r2SCAN+rVV10 run on hydroxylated α-cristobalite SiO2(101) (single silanols, 4.9 OH/nm²), band of the O-H stretch of OH bonded to Al and Hf (one mode per cell) at the reacting site after the step Hf-O-H* + AlMe3 → Hf-O-AlMe2* + CH4 (earlier: HfCl4 binds at O-H and loses Cl as HCl, then H2O replaces the grafted group's Cl with OH, releasing HCl (three times)), cell area 1.6 nm² (remark: such values missed their lab check in r2SCAN+rVV10; the product may have lower forms) finished: harmonic normal-mode frequency = 3859 cm-1, Morse estimate of the anharmonic vibrational wave number = 3672 cm-1, harmonic band position after H → D exchange = 2811 cm-1